First-principles data

Crystal & Symmetry & Case & Functional & Result \\
\hline
Te1 Zr7 & Fm-3m & Br replacing Te (Br_Te), 1 in every 4 substituted & DFT-PBEsol & density of states within about 0.4 eV of the Fermi level 1.187 states/eV per atom \\
Au4 Ce1 Zn2 & I4/mmm & Ni replacing Au (Ni_Au), 1 in every 16 substituted & DFT (LDA) & density of states within about 0.4 eV of the Fermi level 1.504 states/eV per atom; spin polarisation near the Fermi level 2.35 %; net spin moment of the cell 0.153 μB; largest spin moment on one atom 0.477 μB \\